First-principles data

- gas-phase ion-pair formation e⁻ + S(OtBu)2 → S(OtBu)⁻ + OtBu⁺ (rearranged) + e⁻: PBE0-D3(BJ)//ωB97X-D3(BJ) (remark: not checked against measurements) thermochemical threshold at 0 K 7.05 eV
- gas-phase dissociative ionization e⁻ + Nb(tBu)F4 → Nb(tBu)F3 + F⁺ + 2 e⁻: PBE0-D3(BJ)//ωB97X-D3(BJ) (remark: not checked against measurements) thermochemical threshold at 0 K 22.63 eV